## HfO2 in Pca21, vacancy of Hf, charge -3, spin 1/2, about C1 symmetry, nucleus: Hf with 7 O at 2.00 to 2.31 Å, 4.15 Å from the atom with the most spin
HSE results
remark: this charge is never the stable one; the electron may be partly the host's own
∫(ρ↑ − ρ↓) dV over the atom's Voronoi cell: 0.007 electrons
p contribution to the site's PAW-sphere spin magnetisation: 0.002 electrons
d contribution to the site's PAW-sphere spin magnetisation: 0.004 electrons

## initially bare AlN(10-10) after substitution of 2.2 N per nm², each by 3 Cl, reaction N(surface) + 3 HCl(g) → 3 Cl(surface) + NH3(g), 0.93 nm² surface cell
HSE06//r2SCAN+rVV10 results
remark: not checked against measurements
mean reaction energy between zero coverage and this coverage: -4.62 eV
average reaction energy from 1.1 per nm² to this coverage: -4.24 eV

## gaseous Rh(CO)(PH3), name: carbonyl(phosphine)rhodium
ωB97M-V//ωB97X-D3(BJ) results
remark: not checked against measurements; unsure, as CCSD(T) disagrees
vertical electron affinity EA_v: 0.67 eV
AEA: 1.03 eV
first VDE of the corresponding monoanion: 1.57 eV

## a-Si3N4 with F and NH (rearranged structure), one impact of a neutral 25 eV Ar atom, target at 0 K, bombarded at normal incidence, line of incidence 0.33 Å from H (1.0 Å below the surface) and 0.78 Å from N (1.8 Å below), depth zero at the highest host atom, negative on the vacuum side
r2SCAN molecular dynamics results
remark: the total energy wasn't well conserved; one trajectory, not a mean; a learned potential made the glass
potential energy change ΔV at 37.5 fs along the trajectory: 11.12 eV
potential energy change ΔV at 49.7 fs along the trajectory: 8.96 eV
potential energy change ΔV at 82 fs along the trajectory: 15.14 eV
potential energy change ΔV at 161.3 fs along the trajectory: 11.17 eV
potential energy change ΔV at 227.8 fs along the trajectory: 8.49 eV
potential energy change ΔV at 271.7 fs along the trajectory: 7.25 eV

## pyridine adsorbed on Si0.5Ge0.5(100)-(2×1), with one H on each dimer atom, coverage 0.82 per nm², intact
RPA+rSE@PBEsol//r2SCAN+rVV10 results
remark: not checked against measurements; one random arrangement of the alloy
adsorption energy (negative if bound): -0.33 eV

## α-cristobalite SiO2(101) with 2.4 OSiMe3 and 2.4 OH per nm², F atom (bonded to C of the surface) of reacted ClF3 (split into CH3Cl (with CH3 from the slab, with no bond to the surface), CH3F (with CH3 from the slab, with no bond to the surface) and 2 × F (on Si)), coverage 0.61 per nm²
r2SCAN on r2SCAN+rVV10 geometries results
remark: one of several forms of this termination; other products may be lower
ground-state Bader charge of F: -0.68 e
q_Bader(F) with the core hole (hole charge included): 0.07 e
increase in the adsorbate's Bader electron population with the core hole (an overestimate of the charge transfer): 0.26

## elementary step CF2C(O)CHC(CF)O* + * → CC(O)CHC(CF2)O* + F* on Cu(111)
harmonic transition-state theory on rev-vdW-DF2 results
remark: this method missed its lab check on barriers
log10 of the forward rate coefficient in s⁻¹ at 200 °C: 7.1
log10 of the forward rate coefficient in s⁻¹ at 300 °C: 8.3
log10 of the forward rate coefficient in s⁻¹ at 400 °C: 9.1
log₁₀(k_−1/s⁻¹), reverse step, per site with θ = 1 for each reacting adsorbate, T = 300 °C: 5.3

## gas-phase dissociative electron attachment e⁻ + IrCp(CNMe) → Ir(CNMe)⁻ + Cp, CNMe: methyl isocyanide
PBE0-D3(BJ)//ωB97X-D3(BJ) results
remark: not checked against measurements; a ground state's spin is unsure
thermodynamic energy threshold E_thr at 0 K: 2.35 eV

## amorphous multicomponent oxide with In, Ga and Zn cations in a mole ratio of 1:1:2, Zn atom (neighbours O at 1.88, 1.93 and 2.16 Å; H at 1.67 Å; nearest metal In at 3.00 Å; 1.67 Å from the defect) at interstitial H (charge -1; as H on metal; nearest metals Zn at 1.7 Å, Zn at 1.9 Å, In at 2.2 Å, Zn at 2.7 Å and Ga at 3.5 Å)
r2SCAN ΔSCF results
remark: not checked against measurements; a learned potential made the glass; usually not the lowest form at this charge; without the cell's charged background, about 0.2 eV higher per unit of positive charge
Zn 2p core-level shift (CLS) from the mean Zn binding energy in the pristine film: -0.01 eV

## platinum cluster (n = 2) on a bare MgO(100) substrate, lowest-energy geometry found, no chemical reaction with the support
rev-vdW-DF2 results
remark: the same calculation in r2SCAN+rVV10 missed its lab check; the program warned about an electronic state
E_b/n relative to isolated gas-phase atoms (positive = bound): 3.07 eV

## Cl-doped Σ9 (221)[1-10] symmetric tilt grain boundary in fcc Rh, dopant on Rh site, 1.15 dopant atoms/nm²
r²SCAN results
shortest Cl–Rh interatomic distance: 2.33 Å
Q_Bader of solute Cl: -0.41 e
segregation-induced normal expansion of the grain boundary, relative to the undecorated boundary: 0.03 Å

## bare W(110) surface, full inhibitor layer of ethanethiol (bound by EtSH → C2H5S* + ½ H2), supercell area 1.48 nm², surface density 6.1 molecules per nm²
RPBE//r2SCAN+rVV10 results
remark: r2SCAN+rVV10 missed its lab check on layers' densities and losses; the full layer's count is a toss-up
average reaction energy per molecule: -1.25 eV
reaction energy of putting back the most weakly held molecule: -0.84 eV

## wurtzite GaN with 50% Er on the cation sublattice, unstressed single-domain crystal, disorder represented by a single Ga24Er24N48 quasirandom cell
HSE results
remark: the same calculation in r2SCAN+rVV10 missed its lab check
d33,f with in-plane substrate clamping, along c: 14.34 pm/V

## loss of one I atom from adsorbed MoO2I2 to the surface, forming MoO2I* and I*, on Si-terminated Mo3Si(110)
RPBE//rev-vdW-DF2 results
remark: it probably has a faster way to split
E_a from the adsorbed reactant: 0.32 eV
E_TS − E(gas-phase reactant): -1.46 eV

## an isolated pair of neutral Mg atoms, lowest electronic state found
scalar-relativistic r2SCAN results
highest occupied molecular orbital energy at a separation of 0.1 Å: -1.32 eV
highest occupied molecular orbital energy at a separation of 0.125 Å: -2.49 eV
highest occupied molecular orbital energy at a separation of 0.15 Å: -4.88 eV
highest occupied molecular orbital energy at a separation of 0.2 Å: -11.19 eV
highest occupied molecular orbital energy at a separation of 0.25 Å: -10.11 eV
highest occupied molecular orbital energy at a separation of 0.3 Å: -9.07 eV

## Si•(O₂Si) dangling bond near the Si(001)/SiO2 boundary in interface model 2, 0.9 Å into the amorphous SiO2 from interface 1, total charge 0, reaction: Si-H → bare Si + H in a nearby bond
r²SCAN results
remark: one path at one site in one model; more than one step, with one saddle converged; only H's modes are counted, with one too many at the saddle; the same calculation in HSE06 missed its lab check
ΔZPE of the forward barrier for H: -0.079 eV
zero-point energy correction to the forward activation energy, with deuterium: -0.056 eV
change in reverse barrier height due to zero-point energy, H case: -0.071 eV
ZPVE correction to the reverse reaction barrier with D: -0.050 eV
ZPE correction to ΔE_rxn with ordinary hydrogen (protium): -0.008 eV
ΔZPE of reaction for D: -0.006 eV

## bare, unpassivated (110) RuAl, Hf atom (bonded to 4 Cl, and to Al of the surface) of intact adsorbed HfCl4, surface coverage 1.00 nm⁻²
RPBE ΔSCF on r2SCAN+rVV10 geometries results
remark: its lab check passed, but had no case like this; its calibration, in a metal, may not carry over; at best metastable, as a reacted form is lower; less sure for a transition metal in a compound
E_B(Hf 4f7/2) (E_F = 0, calibrated to one experimental line): 15.47 eV

## aqueous conversion of [Zr(CHO2)(OH)3(H2O)2] (distorted octahedral, singlet, ligand bound by 1 carboxyl O) to [Zr(CHO2)(OH)3(H2O)3] (pentagonal bipyramidal, singlet, ligand bound by 1 carboxyl O), balanced by liquid water; ligand, in any protonation state: formate
r2SCAN-D4/SMD//B3LYP-D4 with no outer waters results
remark: not checked against measurements
ΔG°(25 °C): 28.5 kJ/mol

## adsorbate-free (111) surface of CoSi2 with Si/Co/Si as its top three atomic layers, surface Co atom (bonded to 7 Si, and to Si of the adsorbate; 0.5 Å below the adsorbate-free surface's top heavy atom) beside reacted SiH3(NEt2) (split into C4H12NSi (on Co and Si) and H (on Co and Si)), surface coverage 0.91 nm⁻²
r2SCAN+rVV10 results
remark: other products may be lower
shortest Co-Si bond distance: 2.22 Å
length of the longest cobalt–silicon bond: 2.43 Å
bond length between surface Co and adsorbate Si: 2.25 Å

## CF4 adsorbed on the fluorinated m-ZrO2(-111) surface with a surface F density of 18.0 nm⁻², undissociated, 0.75 molecules/nm²
r2SCAN+rVV10 results
remark: the surface is metastable, as it has a lower form
shortest nonbonded F···Zr distance between adsorbate F and surface Zr: 3.03 Å
maximum change in C–F bond length upon adsorption: 0.023 Å

## amorphous InGaZnO4, H atom (of a hydroxyl; nearest O at 0.979 and 1.97 Å; its O has In at 2.13 Å (which has 5 O), In at 2.19 Å (6 O)) at interstitial H (charge +1; as a hydroxyl; nearest metals Zn at 2.3 Å, In at 2.5 Å, In at 2.6 Å, Ga at 2.8 Å and Zn at 3.0 Å)
r²SCAN results
remark: such values missed their lab check, which had only other elements; a learned potential made the glass
²H C_Q: 0.252 MHz
asymmetry η_Q of the quadrupole coupling tensor: 0.09

## wurtzite (B4) ZnO with a bare (10-10) surface, C atom (in C2H6N; bonded to 3 H and N; C-N 1.42 Å) of the adsorbed product of the step Hf(NMe2)4 → Hf(NMe2)3* + NMe2*, surface coverage 0.75 nm⁻²
PBEsol ΔSCF on r2SCAN+rVV10 geometries results
remark: not checked against measurements; the product may have lower forms
C 1s XPS peak shift in binding energy, with C bonded to 3 H and one N in vapor-phase Hf(NMe2)4 set to zero: -0.64 eV

## 4H-SiC in P63mc, La on C's site, on the 2b site with 4 Si neighbours at a mean 1.88 Å
DD-RSH-CAM results
nearest-neighbour La–Si distance, charge state +5: 2.57 Å
distance of the La atom from the lattice site, charge +5: 0.48 Å
nearest-neighbour La–Si distance, charge state +3: 2.48 Å
distance of the La atom from the lattice site, charge +3: 0.94 Å
nearest-neighbour La–Si distance, charge state +2: 2.60 Å
distance of the La atom from the lattice site, charge +2: 0.67 Å

## Ga-atom interstitial in amorphous SiCN:H film material with hydrogen concentration of 39 at.%, charge state +2, E_F at midgap, averaged over the lowest-energy site of each cell
r2SCAN+rVV10 on r2SCAN geometries results
remark: not checked against measurements; the glass is a bond-switching model; charge or spin leaves the guest in some cells
solution energy relative to bulk Ga: 3.82 eV
insertion energy relative to an isolated Ga atom: 0.79 eV

## pristine (100) surface of TiN, methanethiol adsorbed, 1.16 nm² supercell
RPBE//r2SCAN+rVV10 results
remark: not checked against measurements
molecular adsorption energy (negative if bound): -0.04 eV

## formation of [Fe(C2H3O2)2(H2O)4]⁺ from [Fe(C2H3O2)(H2O)5]²⁺ and C2H3O2⁻ with release of H2O in aqueous solution, ligand, in any protonation state: acetate
LC-ωPBE-D3(BJ)/SMD//B3LYP-D4 with no outer waters results
remark: the same calculation in ωB97M-V/SMD missed its lab check; the method's mean absolute error on like measurements is 8.8 log units
binding constant expressed as log10 K at 25 °C: 11.5

## Al in Fm-3m, free-standing 2.35 nm diameter [100] nanowire, 109 atoms per repeat, 300 K, current along the wire, by projection on atomic spheres
r²SCAN results
remark: the k-mesh may miscount a channel
ballistic conductance projected onto the under-coordinated atoms, normalised to the total: 40.0 %

## pristine Ru(0001), surface Ru atom (bonded to 9 Ru, and to C and Si of the adsorbate; 0.1 Å above the adsorbate-free surface's top heavy atom) beside reacted SiMe3Cl (split into C3H9Si (on Ru) and Cl (on Ru)), surface coverage 0.99 nm⁻²
r2SCAN+rVV10 results
remark: other products may be lower
shortest Ru-Ru bond distance: 2.62 Å
longest Ru–Ru bond length: 2.75 Å
bond length between surface Ru and adsorbate C: 2.54 Å
bond length between surface Ru and adsorbate Si: 2.65 Å

## TiPt8 in I4/mmm
TASK results
remark: not checked against measurements
combined area of the spin-up and spin-down Fermi surfaces: 40.1 Å⁻²
average carrier speed at the Fermi level: 5.75 ×10⁵ m/s
DOS at E_F: 0.914 states/(eV atom)

## dissociative electron capture by gaseous GeCl3(OH) to give GeCl2(OH) + Cl⁻
CCSD(T)//ωB97X-D3(BJ) results
remark: not checked against measurements
thermodynamic energy threshold E_thr at 0 K: 0.41 eV

## ZB GaN containing 8.33% lithium and 8.33% niobium (cation basis), cell and ions relaxed to zero stress, single Ga40Li4Nb4N48 SQS cell
GGA-PBEsol results
remark: not checked against measurements
cell parameter a: 4.529 Å

## Cl interstitial in amorphous In-Ga-Zn-O (In:Ga:Zn = 1:2:1), charge -1, as a chloride ion, with Cl bonded to Ga at 2.28 Å, In at 2.57 Å
r²SCAN results
remark: a learned potential made the glass
highest harmonic LVM wavenumber of the defect in a rigid host: 309 cm^-1
Bader charge q_Bader of that Cl: -0.65 e